Simulation summary

Crystal	Space group	System	Functional	Calculated E_gap [eV]
BaZn2Sb	P4mm	-	AM05	0.0
Pb5SnS2Te4	Pm, No. 6	-	LDA	0.4
CaGe4O9	C2, No. 5	(010) in-plane biaxial strain of +1%, no out-of-plane cell relaxation	PBEsol	3.0
TiAu5	Cmmm, No. 65	at 10 GPa	HSEsol	0.0
Ti2IrSi5	C222, No. 21	-	TM	0.0
AgInAu	Ima2, No. 46	-	r2SCAN	0.0
Al2NP	Pmn21	at 12 GPa	B3LYP	1.5
Al2BP3	P3m1, No. 156	(0001) in-plane biaxial strain of -0.5%	HSE06	1.7
Sc2Au2CuAg	I4/mmm, No. 139	-	HISS	0.0
orthorhombic zinc silicon nitride	-	(001) in-plane biaxial strain of +1%	HSE06	4.7
HgSn4SeTe4	I4mm, No. 107	constrained to the PbSn4SeTe4 lattice	HSE06	0.0
Mg2ScWO6	C2/m	-	HSE06	0.0
ordered Sr2TeBr1.5Cl0.5	Cm, No. 8	-	HSE06+D3(BJ)	3.7
ScIr3B2	P6/mmm	-	HSE06	0.0
ScInO3	Pmn21	-	DSH+SOC	4.6
InAlSb2	R3m	+0.75% biaxial strain in the (0001) plane	HSE06	1.0